BEEF-vdW against the same mixture gives tetragonal ZnBe₂MoN₄ (I4̄) (compare: mixture) a reaction energy for formation from competing phases with the BEEF-vdW functional of 61 meV atom⁻¹. BEEF-vdW against the same mixture predicts that hexagonal Hf₂NbB₄N (P6₃/mmc) (compare: mixture) has a reaction energy for formation from competing phases with the BEEF-vdW functional of 18 meV atom⁻¹. BEEF-vdW against the same mixture gives hexagonal LiCu₂Sn (P6₃/mmc) (compare: mixture) a reaction energy for formation from competing phases with the BEEF-vdW functional of 1 meV atom⁻¹. BEEF-vdW against the same mixture predicts that ZnSnF6 (R-3) (compare: mixture) has a reaction energy for formation from competing phases with the BEEF-vdW functional of -74 meV atom⁻¹. BEEF-vdW against the same mixture predicts that tetragonal Nb₄N₃ (compare: mixture) has a reaction energy for formation from competing phases with the BEEF-vdW functional of 64 meV atom⁻¹. BEEF-vdW against the same mixture gives hexagonal Re₃OsN (P6₃mc) (compare: mixture) a reaction energy for formation from competing phases with the BEEF-vdW functional of 22 meV atom⁻¹. BEEF-vdW against the same mixture predicts that Zr2CAs (P63/mmc) (compare: mixture) has a reaction energy for formation from competing phases with the BEEF-vdW functional of 17 meV atom⁻¹. BEEF-vdW against the same mixture predicts that TaOsP (Pnma) (compare: mixture) has a reaction energy for formation from competing phases with the BEEF-vdW functional of 71 meV atom⁻¹. BEEF-vdW against the same mixture predicts that tetragonal Ba₂Nb₅O₉ (P4/mmm) (compare: mixture) has a reaction energy for formation from competing phases with the BEEF-vdW functional of -9 meV atom⁻¹.